First-principles data

Si, complex of an Au substitutional and a B substitutional, charge +1, spin 1/2, about C3v symmetry, nucleus: Si with 4 Si at 2.35 to 2.39 Å, 3.61 Å from the atom with the most spin, mean of 3 alike; hybrid DFT (HSE06) (remark: sensitive to the k-mesh; the isotropic part lacks core polarization); principal ²⁹Si hyperfine value (smallest in size): -23.8 MHz; principal ²⁹Si hyperfine value (middle in size): -24.4 MHz; principal ²⁹Si hyperfine value (largest in size): -43.9 MHz